With harmonic transition-state theory on RPBE//rev-vdW-DF2, we obtain for Rh(CH₃C(O)CHC(CH₂)O)(acac)(ads) → Rh(acac)(ads) + CH₃C(O)CHC(CH₂)O(ads) on Rh(100) (acac: acetylacetonate) (remark: DFT didn't follow the whole path) a log10 kf(200 °C) in s⁻¹ of 0.0, a log10 kf(300 °C) in s⁻¹ of 2.4, a log10 kf(400 °C) in s⁻¹ of 4.1 and a log10 of the backward rate constant in site⁻¹ s⁻¹ at 300 °C and unit coverages of 1.8.